First-principles data

| crystal | case | theory | remark | result |
|---|---|---|---|---|
| formation of the SnF(NH2)2⁺/NH2⁻ ion pair in electron collisions with free SnF(NH2)3 molecules | - | B2GP-PLYP-D3(BJ)//ωB97X-D3(BJ) | not checked against measurements | thermochemical threshold at 0 K 9.99 eV |
| HfO2 on (001)-oriented Si | Si atom (bonded to 1 H at 1.49 Å, 1 O at 1.64 Å and 2 Si at 2.32 to 2.33 Å; 0.6 Å into the Si from the interface) in a stack | HSE06 ΔSCF | atoms' shifts narrowly missed their lab check; one small model of the interface; the frozen core made Si's shifts 12% too large in test molecules | ΔEB(Si 2p) referenced to the average line position inside the silicon 0.86 eV |